DFT results

An isolated sheet of CoMnNiSe3 was studied in r2SCAN+rVV10 (remark: doubtful), where its workfunction equals 5.18 eV.